Calculated properties

Within r2SCAN, the neutral nickel vacancy in Ni$_2$Sn$_3$ (space group #194) (30-atom supercell) is found to have a mean outward shift of the defect site's first shell of neighbours of -0.021 Å and a largest shift of a host atom of 0.059 Å.

A neutral tin-on-zinc antisite defect (site 1 of 2) in SnZnO$_2$ (space group #6) (32-atom supercell) was studied in r2SCAN, where its mean outward shift of the defect site's first shell of neighbours equals 0.032 Å and its largest shift of a host atom equals 0.310 Å.

Within r2SCAN, the neutral zirconium vacancy in Zr$_2$PtPd$_5$ (space group #55) (32-atom supercell) is found to have a mean outward shift of the defect site's first shell of neighbours of -0.014 Å and a largest shift of a host atom of 0.090 Å.

Within r2SCAN, the neutral molybdenum vacancy in Mo$_3$S$_3$Br (space group #148) (28-atom supercell) is found to have a mean outward shift of the defect site's first shell of neighbours of -0.048 Å and a largest shift of a host atom of 0.289 Å.

Within r2SCAN, the neutral nickel vacancy (site 2 of 3) in ZrNi$_5$Al$_4$ (space group #123) (40-atom supercell) (remark: doubtful: the result may have an error that comes from the set-up or the analysis) is found to have a mean outward shift of the defect site's first shell of neighbours of -0.085 Å.

The neutral rhodium vacancy in CdRhF$_6$ (space group #148) (32-atom supercell) was studied in r2SCAN, where its mean outward shift of the defect site's first shell of neighbours equals 0.441 Å and its largest shift of a host atom equals 0.454 Å.

Within r2SCAN, the neutral tantalum vacancy (site 4 of 5) in Ta$_7$Mo (space group #47) (32-atom supercell) (remark: doubtful: the result may have an error that comes from the set-up or the analysis) is found to have a mean outward shift of the defect site's first shell of neighbours of -0.042 Å.

Within r2SCAN, a neutral silicon-on-germanium antisite defect (site 2 of 4) in ordered Sn$_{0.125}$Ge$_{0.75}$Si$_{0.125}$ (space group #38) (32-atom supercell) is found to have a mean outward shift of the defect site's first shell of neighbours of -0.042 Å and a largest shift of a host atom of 0.044 Å.

Within r2SCAN, a neutral Bi-on-Ni antisite in NiBiSe (space group P213) (24-atom cell) is found to have a mean outward shift of the defect site's first shell of neighbours of 0.327 Å and a largest shift of a host atom of 0.376 Å.

Within r2SCAN, a neutral palladium-on-hafnium antisite defect (15-fold site) in Hf$_2$TiPd$_4$As$_4$ (space group #1) (33-atom supercell) is found to have a mean outward shift of the defect site's first shell of neighbours of -0.010 Å and a largest shift of a host atom of 0.124 Å.

The neutral nitrogen vacancy (5-fold site) in Zr$_5$N$_5$O$_2$ (space group #12) (36-atom supercell) was studied in r2SCAN, where its mean outward shift of the defect site's first shell of neighbours equals 0.084 Å and its largest shift of a host atom equals 0.185 Å.

Within r2SCAN, the neutral copper vacancy (next to 10 Cu and 2 Sn) in Cu$_7$Sn (space group #225) (32-atom supercell) is found to have a mean outward shift of the defect site's first shell of neighbours of -0.011 Å and a largest shift of a host atom of 0.172 Å.

The neutral sulfur vacancy in Zr$_5$Sb$_3$S (space group #162) (54-atom supercell) was studied in r2SCAN, where its mean outward shift of the defect site's first shell of neighbours equals -0.094 Å and its largest shift of a host atom equals 0.259 Å.

A neutral Ir vacancy in W-Mo-Ir-Co compound WMoIr3Co3 (space group #187) (supercell size: 24 atoms) was studied in PBEsol, where its mean outward shift of the defect site's first shell of neighbours equals -0.040 Å and its largest shift of a host atom equals 0.107 Å.

Within r2SCAN, the neutral platinum vacancy in Sc$_4$PtAu$_3$ (space group #47) (32-atom supercell) is found to have a mean outward shift of the defect site's first shell of neighbours of -0.001 Å and a largest shift of a host atom of 0.220 Å.

The neutral rubidium vacancy (site 1 of 2) in Rb$_4$Zn$_2$PbSn (space group #38) (32-atom supercell) was studied in PBEsol, where its mean outward shift of the defect site's first shell of neighbours equals -0.054 Å and its largest shift of a host atom equals 0.840 Å.